First-principles data

Within DFT-r2SCAN, PbTiO3 (Pbcm) is found to have a net magnetic moment μ of 0.00 μB/atom. triclinic Ge$_{3}$Se$_{7}$ (P$\bar{1}$) was studied in r2SCAN+rVV10, where its net magnetic moment μ equals 0.00 μB/atom. Within DFT-r2SCAN, hexagonal Cr$_{3}$WN$_{4}$ (P$\bar{6}$m2) is found to have a net magnetic moment μ of 0.00 μB/atom. trigonal K$_{3}$CaY$_{3}$Te$_{7}$ (P3m1) was studied in DFT-r2SCAN, where its calculated energy band gap equals 0.77 eV. Within r2SCAN+U+rVV10, W2MoO7 (P-1) is found to have a formation energy of -2.11 eV per atom. Within DFT-r2SCAN, orthorhombic CaRu$_{2}$Se$_{5}$ (Pmn2$_{1}$) (no spin) is found to have a calculated density of 6.53 g/cm^3 and a crystal binding energy relative to isolated atoms of 4.31 eV per atom. A (100)-oriented surface of monoclinic As$_{2}$Se$_{2}$S (C2/m) was studied in r2SCAN+rVV10, where its specific surface energy equals 0.19 J/m². Within DFT-r2SCAN, rhombohedral Cd$_{2}$Sn$_{3}$S$_{4}$ (R$\bar{3}$m) is found to have a calculated energy band gap of 0.00 eV. Within r2SCAN+U, orthorhombic BaCoF$_{4}$ (Cmc2$_{1}$) is found to have a highest magnetic moment on any atom of 2.61 Bohr magnetons, a saturation magnetization of 0.00 T and a min(E$_{non}$-FM) − E$_{FM}$ of -21 meV per magnetic atom. Experimentally, it has an ordered moment of 3.4 μB (for Co, 4.7 K). monoclinic OsSb$_{2}$O$_{7}$ (P2$_{1}$/c) was studied in r2SCAN+rVV10, where its V/N equals 11.2 A^3/atom. Within DFT-r2SCAN, a (110)-oriented surface of cubic dimolybdenum nitride (Fd$\bar{3}$m) is found to have a specific surface energy of 2.52 J/m². orthorhombic MoAgAsS (Pmn2$_{1}$) was studied in r2SCAN+rVV10, where its formation energy equals -0.39 eV per atom.